DFT results

Task: estimate the r2SCAN result for orthorhombic AgW (Cmmm, No. 65).
Answer: density of states within about 0.2 eV of the Fermi level 0.662 states/eV per atom and mean Fermi velocity 5.982 10⁵ m/s

Q: What does PBE give for tetragonal TaTi2KO6 (P4mm, No. 99) (at p = 15 GPa) (remark: not the ground state)?
A: The density of states within about 0.2 eV of the Fermi level is 0.206 states/eV per atom, the spin polarisation near the Fermi level is 68.83 % and the largest spin moment on one atom is 1.023 μB.

Q: What does PBEsol give for monoclinic In2Ag2Sb (Cm, No. 8)?
A: The density of states within about 0.2 eV of the Fermi level is 0.367 states/eV per atom.

Q: What does PBEsol give for cubic BaPbO3 (Pm-3m) (remark: doubtful)?
A: The density of states within about 0.2 eV of the Fermi level is 0.130 states/eV per atom.